Simulation summary

Q: What does transition-state theory on RPBE//r2SCAN+rVV10 give for the etch step (*Si)2(*SiCl)GeCl + HCl(g) → (*Si)(*SiCl)GeCl2 + *SiH (HCl breaking the Ge-Si back bond; Ge in place of the reacting Si atom) on Si(100)(2×1)-Cl, one Cl atop each dimer atom (1.18 nm^2 surface supercell) (remark: r2SCAN+rVV10 missed its lab check on barriers; a lower path may exist)?
A: The log10 of the rate of crossing the barrier in s⁻¹ (from the gas at 1 Torr, per free site, 25 °C) is -35.5, the log10 of the rate of crossing the barrier in s⁻¹ (from the gas at 1 Torr, per free site, 250 °C) is -19.0 and the log10 of the rate of crossing the barrier in s⁻¹ (from the gas at 1 Torr, per free site, 600 °C) is -10.2.

Q: What does transition-state theory on HSE06-D3(BJ)//r2SCAN+rVV10 with a ωB97M-V cluster correction give for the etch step (*O)3SiF + H2(g) → (*O)2SiHF + *OH (H2 breaking the Si-O back bond) on amorphous SiO₂ with a surface OH density of 4.1 nm⁻² (cleavage of the 1.63 Å bond of the Si initially coordinated by F at 1.58 Å and O at 1.60, 1.61 and 1.63 Å, cell area 1.45 nm²) (remark: r2SCAN+rVV10 missed its lab check on barriers; one patch of a glass that a learned potential made; one site of one small amorphous model; the reference surface relaxed to a lower form; the surface is metastable, as it has a lower form)?
A: The log10 of the rate of crossing the barrier in s⁻¹ (from the gas at 1 Torr, per free site, 25 °C) is -39.2, the log10 of the rate of crossing the barrier in s⁻¹ (from the gas at 1 Torr, per free site, 250 °C) is -20.7 and the log10 of the rate of crossing the barrier in s⁻¹ (from the gas at 1 Torr, per free site, 600 °C) is -11.0.